First-principles data

| Compound | Symmetry | System | Theory | Fractional contribution of the wave-like channel to κ<sub>ph</sub> at T = 300 K from the BTE using a machine-learning potential (MLP) [%] | τ<sub>4ph</sub>⁻¹/τ<sub>tot</sub>⁻¹ for heat-carrying phonons at T = 300 K (machine-learned potential, Boltzmann equation) [%] | Cutoff MFP giving half of the total lattice thermal conductivity at 300 K by the BTE with a machine-learned force field [nm] | aa component of the lattice thermal conductivity tensor at 300 K (phonon Boltzmann equation, ML interatomic potential) [W m-1 K-1] | Lattice thermal conductivity along the b axis at 300 K from the Boltzmann transport equation with a machine-learning potential [W m-1 K-1] | Lattice thermal conductivity along the c axis at 300 K (BTE, MLIP) [W m-1 K-1] |
|---|---|---|---|---|---|---|---|---|---|
| LiGe<sub>2</sub>N<sub>3</sub> | Cmc2<sub>1</sub> | temperature: 300 | Boltzmann equation in PET-MAD, on a structure that the potential relaxed and DFT didn't | 0.47 | 2.8 | 205.1 | 39.93 | 53.23 | 59.70 |
| ScAlSe3 | R3m | temperature: 300 | Boltzmann equation in PET-MAD, on a structure that the potential relaxed and DFT didn't | 0.00 | 5.0 | 59.2 | 16.16 | 16.16 | 2.16 |
| zinc antimonate | P4<sub>2</sub>/mnm | temperature: 300 | Boltzmann equation in PET-MAD, on a structure that the potential relaxed and DFT didn't | 2.06 | 5.7 | 55.6 | 18.17 | 18.17 | 18.05 |
| YTa<sub>3</sub>O<sub>6</sub> | P-62m | temperature: 300 | Boltzmann equation in PET-MAD, on a structure that the potential relaxed and DFT didn't | 0.75 | 4.1 | 96.9 | 45.80 | 45.80 | 14.35 |
| Cs<sub>4</sub>NbInP<sub>4</sub> | P2<sub>1</sub>2<sub>1</sub>2 | temperature: 300 | Boltzmann equation in PET-MAD, on a structure that the potential relaxed and DFT didn't | 20.61 | 10.7 | 4.2 | 0.38 | 0.27 | 1.05 |
| SrVB<sub>2</sub>O<sub>6</sub> | R-3 | temperature: 300, grain: 50 | Boltzmann equation in PET-OMat, on a structure that the potential relaxed and DFT didn't | 9.01 | 6.8 | 17.5 | 4.88 | 4.88 | 3.83 |
| Cu<sub>5</sub>AuO<sub>3</sub> | P-3m1 | temperature: 300 | Boltzmann equation in PET-MAD, on a structure that the potential relaxed and DFT didn't | 10.73 | 16.9 | 5.4 | 2.77 | 2.77 | 2.63 |
| HfMo<sub>3</sub>O<sub>8</sub> | P3m1 | temperature: 300 | Boltzmann equation in PET-MAD, on a structure that the potential relaxed and DFT didn't | 2.24 | 3.1 | 54.1 | 12.07 | 12.07 | 10.04 |